DFT results

DFT-HSE06 gives Ga(Ti) in rhombohedral PZT 50/50 (Pb₂ZrTiO₆) (space group R3m, No. 160) a gallium displacement from the lattice site in the +3 charge state of 0.15 Å.
DD-RSH-CAM gives Ga(Si) in hafnon (hafnium silicate) (remark: this charge state isn't settled) a gallium displacement from the lattice site in the +1 charge state of 0.33 Å.